ReMoS4 (Pm), ultrathin sheet, 1 layer / r²SCAN+D3(BJ) / formation enthalpy -0.65 eV per atom
cubic scandium nitride / LDA (remark: doubtful: it includes the strain energy of another functional's geometry) / formation enthalpy -2.35 eV per atom [experiment: formation enthalpy = -75 kcal/mol (298 K)]
GaAl2In3N6 (P31m) / PBEsol / formation enthalpy -0.49 eV per atom
ordered Sn0.5Ge0.5Se0.5Te0.25S0.25 (Pm) / optB88-vdW / formation enthalpy -0.34 eV per atom
Si5GeN8 (Cc) / AM05 (remark: doubtful: it includes the strain energy of another functional's geometry) / formation enthalpy -1.07 eV per atom
Sn2Ge3CSi4 (Cm) / LDA (remark: doubtful: it includes the strain energy of another functional's geometry) / formation enthalpy 0.29 eV per atom
AlIn2PSb2 (P3m1) / PET-MAD-S 1.6 (machine-learned potential) / formation enthalpy -0.22 eV per atom
Sn2Ge4TeSe5 (P1) / r²SCAN (remark: doubtful: it includes the strain energy of another functional's geometry) / formation enthalpy -0.20 eV per atom
ordered Ga0.5Al0.5BN2 (Cm) / PBE (remark: doubtful: it includes the strain energy of another functional's geometry) / formation enthalpy -0.74 eV per atom
tetragonal bismuth oxide bromide (P4/nmm) / r²SCAN (remark: doubtful: it includes the strain energy of another functional's geometry) / formation enthalpy -1.32 eV per atom [experiment: formation enthalpy = -297 kJ/mol, or -1.03 eV/atom]
In4Ga2Se3S3 (Cm) / PBE+D3 (remark: doubtful: it includes the strain energy of another functional's geometry) / formation enthalpy -0.53 eV per atom
Ni2SeS (P-6m2) / SevenNet-0 (machine-learned potential) / formation enthalpy -0.26 eV per atom
TlLi3Te2Se (P4/mmm) / PBEsol / formation enthalpy -0.54 eV per atom
CdCl2 (cadmium chloride) (R-3m), ultrathin sheet, 1 layer / PBEsol+D3(BJ) / formation enthalpy -1.10 eV per atom
TiZrHfGeO8 (I-4) / SevenNet-l3i5 (machine-learned potential) / formation enthalpy -2.89 eV per atom
ordered Ba0.75Sr0.25Ag2As2 (I4/mmm) / PBE / formation enthalpy -0.49 eV per atom
Hg3O2Cl2 (P21/c) / r²SCAN (remark: doubtful: it includes the strain energy of another functional's geometry) / formation enthalpy -0.60 eV per atom
ZrSn3S8 (C2/m), sheet, 1 layer / rev-vdW-DF2 / formation enthalpy -0.70 eV per atom
ZrCe2O6 (P-3m1) / SevenNet-l3i5 (machine-learned potential) / formation enthalpy -3.38 eV per atom
ordered Bi4Te0.5Se2.5 (P2/m) / LDA (remark: doubtful: it includes the strain energy of another functional's geometry) / formation enthalpy -0.22 eV per atom
ordered Sn0.5Si0.5O2 (C2221) / r²SCAN / formation enthalpy -2.21 eV per atom
Ni4MoV (C2/m) / PET-OMat-S (machine-learned potential) / formation enthalpy -0.16 eV per atom
rock-salt indium arsenide / WC (remark: doubtful: it includes the strain energy of another functional's geometry) / formation enthalpy -0.07 eV per atom [experiment: InAs (F-43m): formation enthalpy = -58.6 kJ/mol (298 K)]
ordered Ge2.5Si0.5N4 (I-4) / PET-MAD-S 1.6 (machine-learned potential) / formation enthalpy -0.31 eV per atom